Simulation summary

interstitial O near the amorphous Al2O3/β-Ga2O3(-201) interface, at a depth of 3.1 Å in amorphous Al2O3 from interface 1, bonded to 2 Al + 1 O for q = +2 and to 3 Al for q = -2; hybrid DFT (HSE06) (remark: one site in one model; a metastable level; its depth differs with its charge; this method missed its lab check; includes rebonding); vertical level above valence band of β-Ga2O3 (charge -1 to -2) 4.94 eV; ionic relaxation energy in charge state -2 after a vertical transition from charge state -1 2.39 eV; vertical level above valence band of β-Ga2O3 (charge -2 to -1) 0.86 eV; ionic relaxation energy in charge state -1 after a vertical transition from charge state -2 1.70 eV; configuration coordinate displacement ΔQ for the -1/-2 transition 17.3 amu^½ Å
an O vacancy near the interface of amorphous SiO2 on β-Ga2O3(-201), 2.9 Å into the β-Ga2O3 from interface 1, at a site bonded to 4 Ga; hybrid DFT (HSE06) (remark: one site in one model; a metastable level; not converged with the cell's size; this method missed its lab check; includes rebonding); vertical level above valence band of β-Ga2O3 (charge -1 to -2) 4.74 eV; ionic relaxation energy in charge state -2 after a vertical transition from charge state -1 1.54 eV; vertical level above valence band of β-Ga2O3 (charge -2 to -1) 1.84 eV; ionic relaxation energy in charge state -1 after a vertical transition from charge state -2 1.36 eV; configuration coordinate displacement ΔQ for the -1/-2 transition 12.1 amu^½ Å